Simulation summary

Crystal & Symmetry & Theory & Bi–neighbour distance averaged over the 8 closest atoms [Å] \\
\hline
Li9Bi2Sb & Immm & DFT-PBEsol & 2.871 \\